Computed values

rhombohedral bismuth iodide; optB86b-vdW; net magnetic moment μ 0.0 μ_B/atom
ZrAgAu [I4mm]; DFT (r2SCAN) (remark: the magnetic order is undecided); net magnetic moment μ 0.1 μ_B/atom
ordered BSe0.5S0.5 [P3m1]; rev-vdW-DF2; net magnetic moment μ 0.0 μ_B/atom
AuInCl6 [C2]; r²SCAN+rVV10; net magnetic moment μ 0.0 μ_B/atom
MgNi2 [P63/mmc]; DFT (r2SCAN); net magnetic moment μ 0.2 μ_B/atom
Sr2TiGeO6 [Fm-3m]; r²SCAN+rVV10; net magnetic moment μ 0.0 μ_B/atom
Mo2AlB2 [P4/mbm]; DFT-PBEsol; net magnetic moment μ 0.0 μ_B/atom
Be4WO7 [P63mc]; DFT-PBEsol; net magnetic moment μ 0.0 μ_B/atom
Pd6As2P [C2/m]; DFT (r2SCAN); net magnetic moment μ 0.0 μ_B/atom
NaC3 [P63/mmc]; r²SCAN+rVV10; net magnetic moment μ 0.0 μ_B/atom
NaLi3SiO4 [I41/a]; DFT (r2SCAN); net magnetic moment μ 0.0 μ_B/atom
Y3Al4C5 [P3m1]; DFT (r2SCAN) (remark: the magnetic order is undecided); net magnetic moment μ 0.1 μ_B/atom